Simulation summary

* rhombohedral Sr2InRh3O8 in #160: PBEsol average electron effective mass 1.16 m_0
* Mg4S2SeTe in P4mm: r²SCAN average electron effective mass 0.34 m_0
* tetragonal LiZn2GaSe4 in #121: r²SCAN average electron effective mass 0.18 m_0
* orthorhombic potassium orthovanadate in #44: PBEsol average electron effective mass 0.69 m_0